## gas-phase reaction TiCl3(NEtMe) → TiCl2(NEtMe) + Cl
PBE0-D3(BJ) results
Ti-Cl internuclear distance to the outgoing ligand in the undissociated reactant: 2.208 Å
total Mayer-Wiberg bond order to the leaving ligand: 0.93
relaxed force constant of the breaking bond: 228 N/m
atoms-in-molecules (AIM) charge on the leaving ligand in the reactant: -0.60 e
electronic bond dissociation energy without fragment relaxation: 440 kJ mol⁻¹

## the gas-phase reaction TiF2Cl2 → TiF2Cl + Cl
PBE0-D3(BJ) results
Ti-Cl internuclear distance to the outgoing ligand in the undissociated reactant: 2.172 Å
total Mayer-Wiberg bond order to the leaving ligand: 1.05
relaxed force constant of the breaking bond: 269 N/m
atoms-in-molecules (AIM) charge on the leaving ligand in the reactant: -0.53 e
electronic bond dissociation energy without fragment relaxation: 420 kJ mol⁻¹

## gas-phase reaction TiCl2(NMe2)2 → TiCl(NMe2)2 + Cl
PBE0-D3(BJ) results
Ti-Cl internuclear distance to the outgoing ligand in the undissociated reactant: 2.241 Å
total Mayer-Wiberg bond order to the leaving ligand: 0.83
relaxed force constant of the breaking bond: 204 N/m
atoms-in-molecules (AIM) charge on the leaving ligand in the reactant: -0.65 e
electronic bond dissociation energy without fragment relaxation: 473 kJ mol⁻¹

## gas-phase reaction TiCl(OiPr)3 → Ti(OiPr)3 + Cl
PBE0-D3(BJ) results
Ti-Cl internuclear distance to the outgoing ligand in the undissociated reactant: 2.245 Å
total Mayer-Wiberg bond order to the leaving ligand: 0.83
relaxed force constant of the breaking bond: 208 N/m
atoms-in-molecules (AIM) charge on the leaving ligand in the reactant: -0.66 e
electronic bond dissociation energy without fragment relaxation: 472 kJ mol⁻¹

## gas-phase reaction TiCl3(OSiH3) → TiCl2(OSiH3) + Cl
PBE0-D3(BJ) results
Ti-Cl internuclear distance to the outgoing ligand in the undissociated reactant: 2.181 Å
total Mayer-Wiberg bond order to the leaving ligand: 1.02
relaxed force constant of the breaking bond: 254 N/m
atoms-in-molecules (AIM) charge on the leaving ligand in the reactant: -0.55 e
electronic bond dissociation energy without fragment relaxation: 422 kJ mol⁻¹